Calculations on N on Ga's site in wurtzite GaN (P63mc) (charge -1, spin 1/2, about Cs symmetry, nucleus: Ga with 4 N at 1.93 to 2.14 Å, 3.08 Å from the atom with the most spin, mean of 2 alike) with r2SCAN on HSE06 geometries yield a C_Q(⁶⁹Ga) of 23.6 MHz and a ∫(ρ↑ − ρ↓) dV over the atom's Voronoi cell of 0.005 electrons. With hybrid DFT (HSE06), we obtain for a Ga vacancy in monoclinic Ga2O3 (charge -2, spin 1/2, on the Ga site with 4 O at a mean 1.84 Å, about Cs symmetry, nucleus: Ga with 4 O at 1.82 to 1.87 Å, 3.26 Å from the atom with the most spin, mean of 2 alike) (remark: the state is in doubt) a C_Q(⁶⁹Ga) of 15.1 MHz, an EFG asymmetry parameter η of 0.35 and a ∫(ρ↑ − ρ↓) dV over the atom's Voronoi cell of -0.001 electrons.